Calculated properties

According to HSE06 hybrid DFT, Zn3In2GaAs3Te3 (Pmm2) has a calculated smallest direct band-gap energy E_g,dir of 1.24 eV.
At the r2SCAN meta-GGA level, Nb9C6Sb2 (Cm) shows a theoretical density of 7.72 g/cm^3, an atomization energy per atom of 6.90 eV/atom and a density of states at the Fermi energy of 0.449 per eV per atom.
At the r2SCAN meta-GGA level, HgZn3Ga2Al2As4S4 (P1) shows a theoretical density of 4.83 g/cm^3 and an atomization energy per atom of 3.22 eV/atom.
At the r2SCAN meta-GGA level, Ni6ZnGa5 (P-3m1) shows a V/N of 12 Å^3/atom.